{"formula": "MoCl2Br2 + Br channel of gas-phase MoCl2Br3 dissociation", "xc": "ωB97M-V//ωB97X-D3(BJ)", "remark": "not checked against measurements", "bond dissociation energy at 0 K [eV]": 0.97}
{"formula": "reaction BC* → B* + C* on Si-terminated tetragonal WSi2(112)", "xc": "harmonic transition-state theory on r²SCAN+rVV10//rev-vdW-DF2", "remark": "the same calculation in rev-vdW-DF2 missed its lab check on barriers; the surface itself rearranges", "log10 of the forward rate constant in s⁻¹ (200 °C)": -8.3, "log10 of the forward rate constant in s⁻¹ (300 °C)": -4.5, "log10 of the forward rate constant in s⁻¹ (400 °C)": -1.9}
{"formula": "dissociative electron ionisation of an isolated HfCl2(OH)2 molecule into HfCl(OH)2⁺, atomic chlorine and 2 outgoing electrons", "xc": "B2GP-PLYP-D3(BJ)//ωB97X-D3(BJ)", "remark": "not checked against measurements", "thermochemical threshold energy at 0 K [eV]": 12.22}
{"formula": "RhCl(CO)2 dissociation into RhCl(CO) and CO on the Si-terminated (011) surface of MnP-type RhSi (lattice axes b < a < c)", "xc": "harmonic transition-state theory on rev-vdW-DF2", "remark": "this method missed its lab check on barriers; it probably has a faster way to split; DFT didn't follow the whole path", "log10 of the forward rate constant in s⁻¹ (200 °C)": 8.0, "log10 of the forward rate constant in s⁻¹ (300 °C)": 8.9, "log10 of the forward rate constant in s⁻¹ (400 °C)": 9.6, "log10 of the backward rate constant in s⁻¹ (300 °C, per site at unit coverages)": 9.5, "log10 of the reaction probability per collision from the gas (300 °C)": 0.0}
{"formula": "adsorbed Ti(C2H5)F3 on Al-terminated Al3Ti(110)", "xc": "optB88-vdW//rev-vdW-DF2", "remark": "the same calculation in rev-vdW-DF2 missed its lab check", "formation energy (against Ti(s), CH4(g), HF(g) and H2(g)) [eV]": -5.46}
{"formula": "polar dissociation of an isolated SiF3(SH) molecule to SiF2(SH)⁺ and F⁻ by electron impact", "xc": "PBE0-D3(BJ)//ωB97X-D3(BJ)", "remark": "not checked against measurements", "thermochemical threshold energy at 0 K [eV]": 11.37}
{"formula": "clean (110)-oriented RuAl surface", "case": "C atom (bonded to H and 2 C, and to Ru of the surface; one of 2 alike) of intact adsorbed pyrrole, coverage 1.00 per nm²", "xc": "RPBE ΔSCF on r²SCAN+rVV10 geometries", "remark": "not checked against measurements", "core-level C 1s binding-energy shift (relative to C bonded to H and 2 C in gaseous pyrrole, after adding the adsorbate-free surface's work function) [eV]": -1.08}
{"formula": "gaseous Si(tBu)F2", "case": "name: (tert-butyl)difluorosilicon", "xc": "ωB97M-V//ωB97X-D3(BJ)", "change in the cation's energy on relaxing from the neutral's geometry [eV]": -1.05, "change in the anion's energy on relaxing from the neutral's geometry [eV]": -0.66}
{"formula": "OH-terminated amorphous Ta2O5 (4.7 OH nm⁻²)", "case": "reaction O-H* + Hf(NMe2)4 → O-Hf(NMe2)3* + HNMe2 (Hf(NMe2)4 = tetrakis(dimethylamido)hafnium) at a full inhibitor layer of bis(dimethylamino)dimethylsilane (bound by SiMe2(NMe2)2 + H* → SiC4H12N* + C2H7N; 3.1 per nm²), less one molecule per cell,, 1.27 nm² cell, gas at 10 Pa", "xc": "transition-state theory on ωB97M-V//r²SCAN+rVV10", "remark": "not checked against measurements; from a constrained structure, not a true saddle; one patch of a glass that a learned potential made; the slab has a lower form; with estimated vibrations", "Arrhenius activation energy of the reaction from the adsorbed state (250 °C) [eV]": 0.31, "log10 of the rate constant of the reaction from the adsorbed state in s⁻¹ (250 °C)": 5.4, "log10 of the reverse rate constant in s⁻¹ (250 °C)": 2.5, "log10 of the reaction probability per collision (250 °C)": -4.8}
{"formula": "bare Mo(110) surface", "case": "ordered monolayer of the phosphonic acid C4H11O3P (R-PO(OH)2 → RPO3* + H2, R = butyl), 3.58 molecules per nm², 1 per cell", "xc": "rev-vdW-DF2", "number of gauche bonds in the tails [per cell]": 0, "mean number of bonds to the surface [per molecule]": 5, "mean bond length from the molecule's O to the surface's Mo [Å]": 2.25}
{"formula": "gas-phase dissociative ionization e⁻ + Zr(CF3)(OMe)3 → Zr(CF3)(OMe)2 + OCH3⁺ (rearranged) + 2 e⁻", "xc": "r²SCAN-D4//ωB97X-D3(BJ)", "remark": "not checked against measurements", "thermochemical threshold energy at 0 K [eV]": 12.13}
{"formula": "the (11-21)[1-100] symmetric tilt grain boundary in hcp Os", "xc": "LAK + Landauer transport", "remark": "the same calculation in r2SCAN missed its lab check", "specific resistance [fΩ m²]": 0.587, "mean electron reflection probability [%]": 41.7, "Landauer conductance per area [×10¹⁵ S/m²]": 0.7116}
{"formula": "gas-phase dissociation InMe2(CF3)⁻ → InMe2⁻ + CF3", "xc": "ωB97M-V//ωB97X-D3(BJ)", "remark": "not checked against measurements", "dissociation energy at 0 K [eV]": 2.59}
{"formula": "gaseous PHF", "case": "name: fluorohydridophosphorus", "xc": "ωB97X-D3(BJ)", "harmonic wavenumber (mode 1 of 3 in ascending order) [cm-1]": 844, "harmonic wavenumber (mode 2 of 3 in ascending order) [cm-1]": 984, "harmonic wavenumber (mode 3 of 3 in ascending order) [cm-1]": 2378}
{"formula": "amorphous SiO2 with 4.1 OH per nm²", "case": "reaction O-H* + Mo(cht)(CO)3 → O-Mo(CO)3(cht·H)* (Mo(cht)(CO)3 = tricarbonyl(cycloheptatriene)molybdenum), 1.45 nm² cell, gas at 10 Pa", "xc": "transition-state theory on HSE06-D3(BJ)//r²SCAN+rVV10", "remark": "r2SCAN+rVV10 missed its lab check on sticking probabilities; a lower path may exist; one patch of a glass that a learned potential made; the product can fall back, so it assumes a further step that takes 1 s; the slab has a lower form", "log10 of the net rate per site in s⁻¹, ignoring competing reactions (150 °C)": -1.8, "log10 of the net rate per site in s⁻¹, ignoring competing reactions (250 °C)": -4.1, "log10 of the net rate per site in s⁻¹, ignoring competing reactions (350 °C)": -5.7, "log10 of the net rate per site in s⁻¹, ignoring competing reactions (450 °C)": -6.8}
{"formula": "one W atom on free-standing monolayer 1H-MoSe2 with O in place of one Se of the upper face", "case": "where it lands from above", "xc": "r²SCAN+rVV10", "Bader charge of W [e]": 0.94, "Hirshfeld moment of W [μB]": 2.21, "net spin moment [μB]": 4, "shortest W-O distance [Å]": 2.07, "shortest W-Se distance [Å]": 2.37, "shortest W-Mo distance [Å]": 2.55}
{"formula": "clean AlAs(110)", "case": "band of the Al-As stretch of AsH bonded to Al and C (mixed with the motion of the slab's own bonds; one mode per cell) at the reacting site after the step AsH2C(CH3)3(g) → AsHC(CH3)3* + H* (at two bonded surface atoms (bare Al and bare As)), 1.4 nm² cell", "xc": "GGA-PBEsol", "remark": "the product may have lower forms", "harmonic wavenumber [cm-1]": 351}
{"formula": "elementary step CH3N(C)CH2C(CH2)O* + O* → CH3N(C)CH2C(CH)O* + OH* on Ni(111)", "xc": "RPBE//rev-vdW-DF2", "activation barrier from the separately adsorbed reactants [eV]": 1.25}
{"formula": "WFCl + F channel of gas-phase WF2Cl dissociation", "xc": "CCSD(T)//ωB97X-D3(BJ)", "remark": "not checked against measurements; a ground state's spin is unsure", "bond dissociation energy at 0 K [eV]": 5.46}
{"formula": "an O vacancy near the interface of monoclinic HfO2(001) on amorphous SiO2", "case": "0.6 Å into the amorphous SiO2 from interface 1, total charge 0, reaction: the O vacancy + H2 → 2 H on its cations", "xc": "r²SCAN+rVV10", "remark": "one path at one site in one model; a lower spin state wasn't relaxed; not checked against measurements", "forward barrier [eV]": 0.33, "reverse barrier [eV]": 1.80}
{"formula": "amorphous oxide with a metal composition of In:Ga:Zn = 3:1:2", "case": "Ga atom (bonded to 4 O; 2.82 Å from the defect) at interstitial H (charge +1; as a hydroxyl; nearest metals In at 2.6 Å, In at 2.7 Å, In at 2.8 Å, Ga at 2.8 Å and In at 2.9 Å)", "xc": "HSE06 on r²SCAN geometries", "remark": "such values missed their lab check; a learned potential made the glass", "quadrupole coupling C_Q of ⁷¹Ga [MHz]": 12.0}
{"formula": "symmetric Σ21 (541) [-111] tilt boundary in FCC Al", "xc": "GGA-PBEsol", "remark": "not checked against measurements; the work of separation may be too high", "work of separation [J/m²]": 1.84}
{"formula": "3C-SiC (F-43m) with Al on 1.56% of the C sites (7.6×10²⁰ cm⁻³)", "case": "periodic array of neutral dopants, at the undoped r2SCAN lattice, no spin-orbit coupling", "xc": "TASK on r²SCAN geometries", "remark": "not checked against measurements", "shift of the valence band edge on doping (aligned at the host's cores) [eV]": -0.116, "spectral weight kept by the valence band edge [%]": 85, "share of the valence band edge on Al [%]": 0.5, "spin splitting of the valence band edge (minority minus majority) [eV]": 0.013, "shift of the conduction band edge on doping (aligned at the host's cores) [eV]": 0.007, "spectral weight kept by the conduction band edge [%]": 97}
{"formula": "HfO2:Be (3.12 cat%) in the monoclinic P21/c phase with compensating V_O on 1.56% of sites", "case": "clamped to the polar phase's (111) plane at 0% biaxial strain, in its own lowest orientation, one quasi-random Hf31BeO63 cell", "xc": "r²SCAN+rVV10", "remark": "the monoclinic phase is strongly distorted", "volume per cation site [Å³]": 34.78, "mean in-plane stress (positive if tensile) [GPa]": 2.3}